Simulation summary

Task: estimate the DFT-LDA result for Zr2MnZn (P4/mmm) (at 5 GPa).
Answer: volume 16 Å³ per atom

Task: estimate the GGA-PBEsol result for KNbO$_{3}$ (#99) (remark: doubtful).
Answer: hole mass (harmonic mean over directions) 1.467 m_e

Task: estimate the GGA-PBEsol result for zinc-blende HgS (under uniaxial strain of -1.2% in the [111] direction).
Answer: energy relative to the unstrained cell 0.746 meV/atom and uniaxial stress, positive in tension -0.763 GPa

Q: What does GGA-PBEsol give for Fe2MnPt (Fm-3m)?
A: The density of states within about 0.2 eV of the Fermi level is 1.230 states/eV per atom, the mean Fermi velocity is 2.354 10⁵ m/s, the spin polarisation near the Fermi level is -0.06 % and the largest spin moment on one atom is 2.653 μB.

Q: What does MACE-MPA-0 (machine-learned potential) give for IrRu$_{7}$ (#225) (remark: without LO-TO splitting)?
A: The highest zone-center phonon frequency is 155 cm⁻¹.

Task: estimate the r²SCAN result for Ta$_{8}$Si (#139).
Answer: formation energy -0.1 eV per atom

Task: estimate the HSE result for ZnMoF$_{6}$ (#148).
Answer: calculated band gap 2.3 eV

Task: estimate the r²SCAN result for F8Na2U (I4/mmm).
Answer: formation energy -3.4 eV per atom

Task: estimate the r²SCAN result for MoSi$_{4}$C$_{5}$ (#160).
Answer: formation energy -0.1 eV per atom

Q: What does HSE give for MgCdHg$_{2}$S$_{4}$ (#99)?
A: The density of states within about 0.2 eV of the Fermi level is 0.091 states/eV per atom.

Task: estimate the LAK result for CaNi$_{2}$AlSi (#119) (at the lattice parameters of CaNi$_{2}$AlGa).
Answer: density of states within about 0.2 eV of the Fermi level 0.557 states/eV per atom

Q: What does r²SCAN give for Ru3Ir (Immm) (on the lattice of Fe3Ir)?
A: The mean distance to the nearest neighbour is 2.533 Å and the mean distance from the Ru site to its first shell of neighbours is 2.675 Å.

Q: What does r²SCAN give for Fe$_{2}$Pd$_{5}$ (#15) (under uniaxial strain of -2.4% in the [010] direction)?
A: The calculated band gap is 0.0 eV.

Q: What does rev-vdW-DF2 give for Zr$_{3}$Se$_{5}$Te (#146) (-4.5% (0001) biaxial strain)?
A: The density of states within about 0.2 eV of the Fermi level is 0.254 states/eV per atom, the energy relative to the unstrained cell is 39.86 meV/atom and the mean in-plane stress, positive in tension is -5.706 GPa.

Q: What does EAM (force field) give for TiNi$_{2}$Al$_{5}$ (#10)?
A: The bulk modulus is 81 GPa.

Task: estimate the HSE12s result for RbCr5S8 (C2/m) (+1.5% biaxial strain in the (001) plane).
Answer: calculated band gap 1.7 eV